| Crystal | System | Theory | Remark | Energy of the transition state with respect to the separated reactants [eV] | Activation barrier from the adsorbed state [eV] |
|---|---|---|---|---|---|
| amorphous SiO2 surface with an OH density of 4.1 nm⁻² | reaction [C2H3O2]* + Mo(NtBu)2(NMe2)2 → NMe2* + [C2H3O2]Mo(NtBu)2(NMe2) (Mo(NtBu)2(NMe2)2 = bis(tert-butylimido)bis(dimethylamido)molybdenum) at a full inhibitor layer of acetic acid (bound by AcOH + OH* → C2H3O2* + H2O; 3.4 per nm²), less one molecule per cell,, 1.45 nm² cell | rev-vdW-DF2//r2SCAN+rVV10 | not checked against measurements; an unconfirmed saddle; one patch of a glass that a learned potential made; the slab has a lower form | 0.14 | 0.95 |